Hf3PtS8 (P-3m1), on the lattice of Hf3PtSe8 by HSE06+D3(BJ) => theoretical smallest direct gap 2.087 eV
AgCu<sub>2</sub>O<sub>4</sub> (Imma) by PBEsol => density 5.659 g/cm³, mean distance to the nearest neighbour 1.880 Å, lattice constant a 5.954 Å, lattice constant b 10.06 Å, lattice constant c 5.858 Å
C6H4Br2O2S (Pc), +2% biaxial strain in the (001) plane by HSE06+D3(BJ) => theoretical smallest direct gap 4.250 eV, hole mass (harmonic mean over directions) 5.180 m_e
SnSe (Pm-3m) by MS2 => density of states within about 0.2 eV of the Fermi level 0.515 states/eV per atom